{"formula": "a-InZnO (In:Zn = 2:1)", "case": "Zn atom (neighbours O at 2.11, 2.11, 2.16 and 2.37 Å; H at 1.59 Å; nearest metal Zn at 2.75 Å; 1.59 Å from the defect) at interstitial H (charge -1; as H on metal; nearest metals Zn at 1.6 Å, Zn at 2.2 Å, Zn at 2.7 Å, In at 2.8 Å and Zn at 3.0 Å)", "xc": "r2SCAN ΔSCF", "remark": "not checked against measurements; a learned potential made the glass; usually not the lowest form at this charge; includes a lasting rearrangement of the glass; without the cell's charged background, about 0.2 eV higher per unit of positive charge", "Zn 2p core-level binding energy shift relative to the Zn average in the defect-free film [eV]": 0.45}